Computed values

Compound & System & Theory & Remark & Result \\
\hline
near-interface Al_Ga in an a-Al2O3/a-InGaZnO4 stack & 0.3 Å from interface 2 in a-InGaZnO4, coordinated by 5 O & DFT-HSE06 & one site in one model; a metastable level; the glass itself may hold the carrier; involves a charge at which the stack's own anions bond to each other; not converged with the cell's size; this method missed its lab check & (+2/+1) charge transition level above the VBM of amorphous InGaZnO4 1.63 eV; trap depth below the conduction band of amorphous InGaZnO4, +2/+1 transition 1.00 eV; (+2/+1) charge transition level above the VBM of amorphous Al2O3 1.50 eV; trap depth below the conduction band of amorphous Al2O3, +2/+1 transition 3.94 eV \\
O vacancy with added NH near the interface of amorphous SiO2 on amorphous InGaZnO4 & 1.6 angstroms inside the SiO2 (amorphous) from interface 1 & DFT-HSE06 & one site in one model; the passivant doesn't stay bonded at the defect; this method missed its lab check & (+2/0) charge transition level above the VBM of amorphous InGaZnO4 0.11 eV \\